Simulation summary

According to BEEF-vdW, Ca2Ag2CoO2S2 (space group I4/mmm) has a spin polarisation near the Fermi level of -72.85 %.
At the DFT (PBEsol) level, Heusler TaCo2Ga (110) (slab thickness = 4.2 Å) shows a surface energy of 2.24 J/m².